PbSe3 (Pnma) by r2SCAN+rVV10 -> formation energy from the elements -0.23 eV per atom
In3AgLa2 (P3m1) by r2SCAN -> σ_abs/V for a small spherical nanoparticle in water at λ = 400–700 nm 16 μm²/μm³, σ_abs/V for a small spherical nanoparticle in water at λ = 700–1350 nm 3.5 μm²/μm³
ZrAl2Sr3O9 (P-3m1) by r2SCAN -> reflectance (λ = 450 nm) 5 %, reflectance (λ = 550 nm) 3 %, reflectance (λ = 633 nm) 2 %, reflectance (λ = 650 nm) 2 %
Sr2InRuO6 (Fm-3m) by r2SCAN with spin–orbit coupling -> MAE density 0.16 MJ/m³, MAE 0.14 meV per magnetic atom
Na3Ti2VTe6 (C2/m) by r2SCAN+rVV10 -> V/N 26.3 Å3/atom
InZnCa6 (I4/mmm) by r2SCAN -> mean Bader charge on calcium atoms 0.70 e, mean Bader charge on zinc atoms -1.82 e, mean Bader charge on indium atoms -2.38 e
Sn2Mg6Ba (P4/mmm) by r2SCAN -> Ba-5d N(E_F) per eV per Ba atom 0.31, Sn-5s N(E_F) per eV per Sn atom 0.033, Sn-5p N(E_F) per eV per Sn atom 0.30
SnRbBr2Cl (I4/mcm) by r2SCAN+rVV10 -> V/N 35.6 Å3/atom
Na2KAsS4 (I-42m) by r2SCAN+rVV10 -> magnitude of e²qQ/h at the Na site 3.94 MHz, highest ν_NQR(Na) 1.97 MHz, EFG V_zz (As) 0.70 ×10²¹ V/m², quadrupole asymmetry parameter for arsenic 0.00, magnitude of e²qQ/h at the As site 5.25 MHz, highest ν_NQR(As) 2.63 MHz
AgNa2PS4 (Pmn2_1) by r2SCAN shifted to the HSE06 gap -> a-axis refractive index at 589 nm 2.34, refractive index n_b at 589 nm 2.23, c-axis refractive index at 589 nm 2.26
Zn2Au4Cu5 (P2/m) by r2SCAN -> N(E_F) 0.28 per eV per atom
CuScAs2 (I4/mmm) by r2SCAN -> theoretical E_g 0.00 eV
NaSnN (P63mc) by r2SCAN with spin–orbit coupling -> spin splitting ΔE_VB 29 meV, CB spin splitting 0.00 meV, CB spin-splitting coefficient α 0.17 eV Å
MnTe2 (Pnnm) by r2SCAN -> product of resistivity and electron mean free path along the least favourable axis 204 ×10⁻¹⁶ Ω m²
Lu2O3 (Ia-3) by r2SCAN -> mean Bader charge on lutetium atoms 2.18 e, mean Bader charge on oxygen atoms -1.45 e
Rb2HgUCl6 (P21/m) by r2SCAN+rVV10 -> V/N 33.9 Å3/atom